DFT results

formula  symmetry  case  theory  remark  result
2H-MoTe2  P63/mmc  Re on Mo's site, with the pure elements as reservoirs  HSE06  a hybrid suits this metal reservoir poorly; not checked against measurements  defect formation energy with E_F halfway between the VBM and CBM 1.19 eV; stable charge state q at midgap E_F 1 e; formation energy at the VBM for charge state +1 0.59 eV; formation energy at the VBM for charge state 0 1.33 eV; formation energy at the VBM for charge state -1 2.38 eV
beta-silicon nitride  -  potassium in an interstitial position, chemical potentials referenced to the elemental phases  HSE06  a lower state may be missing; not checked against measurements  defect formation energy with E_F halfway between the VBM and CBM 1.75 eV; stable charge state q at midgap E_F 1 e; formation energy at the VBM for charge state +1 -1.14 eV
monoclinic arsenic telluride  -  tellurium-site hydrogen, Wyckoff letter i, multiplicity 4, first shell of 3 As, mean neighbour distance 2.80 Å, atoms exchanged with the pure elements  r2SCAN+rVV10 with HSE06 band edges  a lower state may be missing; not checked against measurements  defect formation energy with E_F halfway between the VBM and CBM 0.90 eV; stable charge state q at midgap E_F 1 e
InAl7N8  Cm  interstitial Mg, an ordered alloy, with the pure elements as reservoirs  r2SCAN with HSE06 band edges  a lower state may be missing; not checked against measurements  defect formation energy with E_F halfway between the VBM and CBM 2.47 eV; stable charge state q at midgap E_F 2 e
α-germanium telluride  #160  nickel in an interstitial position, chemical potentials referenced to the elemental phases  r2SCAN+rVV10 with HSE06 band edges  a lower state may be missing; not checked against measurements  defect formation energy with E_F halfway between the VBM and CBM 0.69 eV; stable charge state q at midgap E_F 0.00 e
ZnO (zinc oxide)  -  oxygen-site fluorine, chemical potentials referenced to the elemental phases  r2SCAN with HSE06 band edges  not checked against measurements  defect formation energy with E_F halfway between the VBM and CBM -1.45 eV; stable charge state q at midgap E_F 1 e
2H-WSe2  P63/mmc  Cd on W's site, with the pure elements as reservoirs  HSE06  a hybrid suits this metal reservoir poorly; not checked against measurements  defect formation energy with E_F halfway between the VBM and CBM 4.62 eV; stable charge state q at midgap E_F -1 e; formation energy at the VBM for charge state 0 4.97 eV; formation energy at the VBM for charge state -1 5.37 eV; formation energy at the VBM for charge state -2 6.58 eV
GaSb (gallium antimonide)  -  antimony-site germanium, chemical potentials referenced to the elemental phases  r2SCAN+rVV10 with HSE06 band edges  an unsure finite-size correction; not checked against measurements  defect formation energy with E_F halfway between the VBM and CBM 0.34 eV; stable charge state q at midgap E_F -1 e
zincblende Ge0.5Si0.5  -  germanium-site selenium, chemical potentials referenced to the elemental phases  r2SCAN with HSE06 band edges  not checked against measurements  defect formation energy with E_F halfway between the VBM and CBM 1.59 eV; stable charge state q at midgap E_F 1 e
hexagonal La2O3  P-3m1  Bi on La's site, with the pure elements as reservoirs  rev-vdW-DF2 with HSE06 band edges  not checked against measurements  defect formation energy with E_F halfway between the VBM and CBM 5.58 eV; stable charge state q at midgap E_F 0.00 e
cubic scandium oxide  #206  oxygen-site fluorine, chemical potentials referenced to the elemental phases  r2SCAN with HSE06 band edges  not checked against measurements  defect formation energy with E_F halfway between the VBM and CBM -0.95 eV; stable charge state q at midgap E_F 1 e
ferroelectric lithium niobate  #161  lithium-site molybdenum, chemical potentials referenced to the elemental phases  HSE06  an unsure finite-size correction; a hybrid suits this metal reservoir poorly; not checked against measurements  defect formation energy with E_F halfway between the VBM and CBM -0.39 eV; stable charge state q at midgap E_F 5 e; formation energy at the VBM for charge state +5 -13.46 eV
Ta3N5  Cmcm  S on N's site, on the 8f site with 3 Ta neighbours at a mean 2.01 Å, with the pure elements as reservoirs  HSE06  not checked against measurements  defect formation energy with E_F halfway between the VBM and CBM 0.46 eV; stable charge state q at midgap E_F 1 e; formation energy at the VBM for charge state +1 -0.67 eV
monoclinic ordered Sc0.125Al0.875N  #8  aluminum-site lanthanum, chemically ordered alloy, 2a site, 4 N neighbors, mean bond length 1.91 Å, elemental reservoirs  HSE06  a hybrid suits this metal reservoir poorly; not checked against measurements  defect formation energy with E_F halfway between the VBM and CBM 2.42 eV; stable charge state q at midgap E_F 0.00 e; formation energy at the VBM for charge state +1 1.87 eV; formation energy at the VBM for charge state 0 2.42 eV; formation energy at the VBM for charge state -1 7.69 eV
rutile TiO2  P42/mnm  Ce on Ti's site, with the pure elements as reservoirs  r2SCAN with HSE06 band edges  not checked against measurements  defect formation energy with E_F halfway between the VBM and CBM 0.57 eV; stable charge state q at midgap E_F 0.00 e
zircon-type ZrSiO4  -  zirconium-site phosphorus, chemical potentials referenced to the elemental phases  rev-vdW-DF2 with HSE06 band edges  not checked against measurements  defect formation energy with E_F halfway between the VBM and CBM 9.49 eV; stable charge state q at midgap E_F -1 e
zinc-blende InSb  F-43m  Y on In's site, with the pure elements as reservoirs  HSE06  an unsure finite-size correction; a hybrid suits this metal reservoir poorly; not checked against measurements  defect formation energy with E_F halfway between the VBM and CBM -0.66 eV; stable charge state q at midgap E_F 0.00 e; formation energy at the VBM for charge state 0 -0.66 eV
cubic Y2O3  Ia-3  interstitial Au, with the pure elements as reservoirs  rev-vdW-DF2 with HSE06 band edges  a lower state may be missing; not checked against measurements  defect formation energy with E_F halfway between the VBM and CBM 4.38 eV; stable charge state q at midgap E_F 1 e
HfZrO4  P21  Al on Hf's site, an ordered alloy, with the pure elements as reservoirs  rev-vdW-DF2 with HSE06 band edges  not checked against measurements  defect formation energy with E_F halfway between the VBM and CBM 3.13 eV; stable charge state q at midgap E_F -1 e
YAG (YAG)  #230  yttrium-site tantalum, chemical potentials referenced to the elemental phases  rev-vdW-DF2 with HSE06 band edges  not checked against measurements  defect formation energy with E_F halfway between the VBM and CBM 3.10 eV; stable charge state q at midgap E_F 2 e
α-germanium selenide  #62  aluminum in an interstitial position, chemical potentials referenced to the elemental phases  r2SCAN+rVV10 with HSE06 band edges  a lower state may be missing; not checked against measurements  defect formation energy with E_F halfway between the VBM and CBM 0.74 eV; stable charge state q at midgap E_F 1 e
monoclinic As2Se3  P21/c  F on Se's site, on the 4e site with 2 As neighbours at a mean 2.41 Å, with the pure elements as reservoirs  HSE06  not checked against measurements  defect formation energy with E_F halfway between the VBM and CBM -1.67 eV; stable charge state q at midgap E_F 0.00 e; formation energy at the VBM for charge state +1 -2.64 eV; formation energy at the VBM for charge state 0 -1.67 eV; formation energy at the VBM for charge state -1 -0.44 eV
inverse spinel zinc orthostannate  #91  zinc-site phosphorus, Wyckoff position 4c, 4-fold coordinated by O, mean distance 1.99 Å, elemental reservoirs  HSE06  not checked against measurements  defect formation energy with E_F halfway between the VBM and CBM -2.66 eV; stable charge state q at midgap E_F 3 e; formation energy at the VBM for charge state +3 -7.66 eV
InAs (indium arsenide)  -  indium-site zinc, chemical potentials referenced to the elemental phases  HSE06  not checked against measurements  defect formation energy with E_F halfway between the VBM and CBM 0.62 eV; stable charge state q at midgap E_F -1 e; formation energy at the VBM for charge state -1 0.83 eV
rhombohedral ordered PbZr0.5Ti0.5O3  #160  nitrogen in an interstitial position, chemical potentials referenced to the elemental phases  rev-vdW-DF2 with HSE06 band edges  a lower state may be missing; not checked against measurements  defect formation energy with E_F halfway between the VBM and CBM 3.14 eV; stable charge state q at midgap E_F -1 e
cubic ordered In0.75Al0.25As  #215  oxygen in an interstitial position, ordered alloy, elemental reference states for all atomic chemical potentials  rev-vdW-DF2 with HSE06 band edges  a lower state may be missing; not checked against measurements  defect formation energy with E_F halfway between the VBM and CBM -1.78 eV; stable charge state q at midgap E_F 0.00 e
polar orthorhombic zirconia  -  titanium in an interstitial position, chemical potentials referenced to the elemental phases  r2SCAN with HSE06 band edges  a lower state may be missing; not checked against measurements  defect formation energy with E_F halfway between the VBM and CBM 0.05 eV; stable charge state q at midgap E_F 4 e
polar orthorhombic hafnium oxide  #29  hafnium-site sodium, chemical potentials referenced to the elemental phases  rev-vdW-DF2 with HSE06 band edges  not checked against measurements  defect formation energy with E_F halfway between the VBM and CBM 6.28 eV; stable charge state q at midgap E_F -3 e
GaAs (gallium arsenide)  -  arsenic-site selenium, chemical potentials referenced to the elemental phases  r2SCAN with HSE06 band edges  not checked against measurements  defect formation energy with E_F halfway between the VBM and CBM -0.10 eV; stable charge state q at midgap E_F 1 e
α-tin monoxide  #129  tin-site gold, chemical potentials referenced to the elemental phases  rev-vdW-DF2 with HSE06 band edges  an unsure finite-size correction; not converged with the cell's size; not checked against measurements  defect formation energy with E_F halfway between the VBM and CBM 2.57 eV; stable charge state q at midgap E_F -1 e
AlN (aluminum nitride)  -  aluminum-site iridium, chemical potentials referenced to the elemental phases  rev-vdW-DF2 with HSE06 band edges  not checked against measurements  defect formation energy with E_F halfway between the VBM and CBM 7.77 eV; stable charge state q at midgap E_F 0.00 e
tetragonal ordered Ge0.25Si0.75  #115  silicon-site phosphorus, ordered alloy, 1c site coordinated by 4 Si (mean distance 2.36 Å), elemental reservoirs  rev-vdW-DF2 with HSE06 band edges  not checked against measurements  defect formation energy with E_F halfway between the VBM and CBM 0.00 eV; stable charge state q at midgap E_F 1 e